Calculated properties

According to DFT (r2SCAN), the (001) surface of LaAsO3 (P21/m) has a surface formation energy of 0.55 J m⁻². At the DFT (r2SCAN) level, the (321) surface of CaCu3Ir4O12 (Im-3) shows a surface formation energy of 1.51 J m⁻². According to DFT (r2SCAN), Ta2Mn3Ir (02-21) (R-3m) has a surface formation energy of 2.43 J m⁻². At the DFT (r2SCAN) level, Ni13Ga9 (110) (C2/m) (no spin) shows a surface formation energy of 1.96 J m⁻². At the r2SCAN+rVV10 level, ZrTiPd (013) (Amm2) shows a surface formation energy of 2.03 J m⁻². According to DFT (r2SCAN), Mg2PdAg (110) (P4/mmm) has a surface formation energy of 1.07 J m⁻². According to DFT (r2SCAN), the (01-12) surface of CdSiF6 (R-3) has a surface formation energy of 0.40 J m⁻². According to r2SCAN+U+rVV10, perovskite CaMoO3 (100) has a surface formation energy of 1.60 J m⁻².